DFT results

Within transition-state theory on optB88-vdW//r2SCAN+rVV10, the reaction Ru(tmm)(CO)3 → Ru(tmm)(CO)2* + CO* (Ru(tmm)(CO)3 = tricarbonyl(trimethylenemethane)ruthenium) at a full inhibitor layer of methanesulfonic acid (bound by MeSO3H → CH3SO3* + ½ H2; 5.6 per nm²), less one molecule per cell, on TiN(100) (clean surface) (1.78 nm² cell, gas at 10 Pa) (remark: not checked against measurements; its electronic state is in doubt; the product can fall back, so it assumes a further step that takes 1 s; with estimated vibrations) is found to have a log10 of the net rate per site in s⁻¹ at 150 °C, ignoring competing reactions of -13.6, a log10 of the net rate per site in s⁻¹ at 250 °C, ignoring competing reactions of -13.6 and a log10 of the net rate per site in s⁻¹ at 350 °C, ignoring competing reactions of -13.6.
The reaction C8H17S* + H2O → OctSH + OH* at a full inhibitor layer of 1-octanethiol (bound by OctSH + OH* → C8H17S* + H2O; 4.2 per nm²) on amorphous HfO2 film surface with an areal OH density of 6.7/nm² (1.19 nm² cell, gas at 10 Pa) was studied in transition-state theory on rev-vdW-DF2//r2SCAN+rVV10 (remark: r2SCAN+rVV10 missed its lab check on layers' densities and losses; one patch of a glass that a learned potential made), where its Arrhenius Ea of the reaction from the adsorbed state at 250 °C equals 0.69 eV, its log10 of the forward rate constant from the adsorbed state (s⁻¹) at 250 °C equals 6.0, its log10 of the back-reaction rate constant in s⁻¹ at 250 °C equals 2.9, its Ea for desorption of the gaseous product (Arrhenius, 250 °C) equals 1.48 eV, its log10(k_des/s⁻¹) of the gaseous product at 250 °C equals 6.1 and its log10 of the reaction probability per impingement at T = 250 °C equals -2.3.
The reaction O-H* + Ta(NtBu)(NMe2)3 → O-Ta(NHtBu)(NMe2)3* (Ta(NtBu)(NMe2)3 = (tert-butylimido)tris(dimethylamido)tantalum) at a full inhibitor layer of (dimethylamino)trimethylsilane (bound by SiMe3(NMe2) + H* → SiC3H9* + C2H7N; 2.8 per nm²) on amorphous SiO2 film surface with an areal OH density of 4.1/nm² (1.45 nm² cell, gas at 10 Pa) was studied in transition-state theory on r2SCAN+rVV10 (remark: not checked against measurements; one patch of a glass that a learned potential made; the slab has a lower form; with estimated vibrations), where its log10(A / s⁻¹) for the reaction from the adsorbed state at 250 °C equals 11.7 and its log10 of the forward rate constant from the adsorbed state (s⁻¹) at 250 °C equals -11.0.
Within transition-state theory on r2SCAN+rVV10, the reaction HfCp(OMe)3 → C8H13HfO3* + H* (by C-H scission; HfCp(OMe)3 = (cyclopentadienyl)trimethoxohafnium) at a full inhibitor layer of acetic acid (bound by AcOH → C2H3O2* + ½ H2; 7.4 per nm²), less one molecule per cell, on clean W(110) (1.48 nm² cell, gas at 10 Pa) (remark: not checked against measurements; with estimated vibrations) is found to have a log10 of the forward rate constant from the adsorbed state (s⁻¹) at 250 °C of -7.1.
Within transition-state theory on optB88-vdW//r2SCAN+rVV10, the reaction Rh(acac)3 → C15H20O6Rh* + H* (by C-H scission; Rh(acac)3 = tris(acetylacetonato)rhodium) on clean Ru(0001) (1.57 nm² cell, gas at 10 Pa) (remark: r2SCAN+rVV10 missed its lab check on sticking probabilities; with estimated vibrations) is found to have a log10 of the back-reaction rate constant in s⁻¹ at 250 °C of 5.1 and a log10 of the reaction probability per impingement at T = 250 °C of 0.0.